Computed values

WYN3 (#161), -1% [11-20] uniaxial strain | DFT-PBEsol | static relative permittivity 78.1